Calculated properties

formula, symmetry, system, functional, remark, result
WMo8, I4/mmm, "neutral Mo vacancy (next to 6 Mo and 2 W), 27-atom cell", HSE06, doubtful, electronic density of states near the Fermi level (within about 0.4 eV) 0.511 states/eV per atom
VMo₂TaS₈, Pmm2, -, LDA, -, electronic density of states near the Fermi level (within about 0.4 eV) 0.532 states/eV per atom
ZrS, P4/nmm, "La substituting for Zr, 1 in 16", r2SCAN, -, electronic density of states near the Fermi level (within about 0.4 eV) 0.560 states/eV per atom
YAuSi, P63/mmc, -, HSE06, -, electronic density of states near the Fermi level (within about 0.4 eV) 0.330 states/eV per atom
Zr₂Ti₃V₃N₄, Pm, "carbon-for-nitrogen substitution (C_N) (next to 2 Ti and 4 V), 1/8 substitution", LDA, -, electronic density of states near the Fermi level (within about 0.4 eV) 0.652 states/eV per atom
La₃Rh₂In₃, P1̄, -, r2SCAN+SOC, -, electronic density of states near the Fermi level (within about 0.4 eV) 0.514 states/eV per atom
Rh2Ni2AsP, P4mm, "neutral Rh-on-As antisite, 24-atom cell", r2SCAN, "doubtful: the average over energy may be far from the value at the Fermi level itself, and can even change the other way", electronic density of states near the Fermi level (within about 0.4 eV) 0.547 states/eV per atom
L12 PtNi₃, -, "gallium-for-nickel substitution (Ga_Ni), 1/24 substitution", r2SCAN, -, electronic density of states near the Fermi level (within about 0.4 eV) 1.094 states/eV per atom; spin polarisation of the electronic states near the Fermi level -70.68 %; largest local spin magnetic moment μ_spin 0.919 Bohr magnetons
HfAuAg, P4/nmm, "neutral Ag-on-Au antisite, 24-atom cell", MN12-L, -, electronic density of states near the Fermi level (within about 0.4 eV) 0.380 states/eV per atom
BaOsBiO₆, P312, -, AM05, -, electronic density of states near the Fermi level (within about 0.4 eV) 0.418 states/eV per atom; spin polarisation of the electronic states near the Fermi level 33.80 %; largest local spin magnetic moment μ_spin 0.695 Bohr magnetons
V₂Co₃Pt, Cmmm, -, AM05, -, electronic density of states near the Fermi level (within about 0.4 eV) 1.104 states/eV per atom
C15 TiCo2, Fd-3m, -, HSE06, -, electronic density of states near the Fermi level (within about 0.4 eV) 0.894 states/eV per atom
Ti₅V₇, P3̄m1, -, HSE06, -, electronic density of states near the Fermi level (within about 0.4 eV) 1.382 states/eV per atom
TiTe2, R-3m, "neutral Te vacancy, 36-atom cell", HSE06+D3(BJ), -, electronic density of states near the Fermi level (within about 0.4 eV) 0.366 states/eV per atom
LaNiO2, P4/mmm, "K substituting for La, 1 in 8", r2SCAN, -, electronic density of states near the Fermi level (within about 0.4 eV) 0.121 states/eV per atom; net spin magnetic moment per cell 5.957 Bohr magnetons; largest local spin magnetic moment μ_spin 0.766 Bohr magnetons
CoTeBr, Pmmn, "neutral tellurium on the cobalt site (Te_Co), supercell of 24 atoms", BEEF-vdW, -, electronic density of states near the Fermi level (within about 0.4 eV) 0.537 states/eV per atom; net spin magnetic moment per cell 0.065 Bohr magnetons; largest local spin magnetic moment μ_spin 0.054 Bohr magnetons
AgCu₈Se₆, R3̄, "sulfur-for-selenium substitution (S_Se), 1/12 substitution", r2SCAN, -, electronic density of states near the Fermi level (within about 0.4 eV) 0.541 states/eV per atom
Ca₂HfIr₃, P6₃/mmc, -, HSE06, -, electronic density of states near the Fermi level (within about 0.4 eV) 0.490 states/eV per atom
AlB2-type BaGa₂, -, "neutral hydrogen interstitial (Hᵢ), supercell of 24 atoms", OFR2, -, electronic density of states near the Fermi level (within about 0.4 eV) 0.521 states/eV per atom
MnIrPt₂, P4/mmm, "silver-for-iridium substitution (Ag_Ir), 1/8 substitution", LDA, -, electronic density of states near the Fermi level (within about 0.4 eV) 0.903 states/eV per atom; spin polarisation of the electronic states near the Fermi level -0.28 %; net spin magnetic moment per cell 0.303 Bohr magnetons; largest local spin magnetic moment μ_spin 3.461 Bohr magnetons
Nb₅Al, C2/m, -, r2SCAN, -, electronic density of states near the Fermi level (within about 0.4 eV) 0.907 states/eV per atom
Y₅Si₃, P6₃/mcm, "gadolinium-for-yttrium substitution (Gd_Y) (15-fold site), 1/20 substitution", r2SCAN, -, electronic density of states near the Fermi level (within about 0.4 eV) 0.555 states/eV per atom; spin polarisation of the electronic states near the Fermi level 2.70 %; net spin magnetic moment per cell 7.953 Bohr magnetons; largest local spin magnetic moment μ_spin 7.299 Bohr magnetons
IrZnIn₂, P6₃/mmc, -, AM05, -, electronic density of states near the Fermi level (within about 0.4 eV) 0.239 states/eV per atom
IrSn₂, Fm3̄m, "germanium-for-tin substitution (Ge_Sn), with 12.5% germanium", WC, -, electronic density of states near the Fermi level (within about 0.4 eV) 0.445 states/eV per atom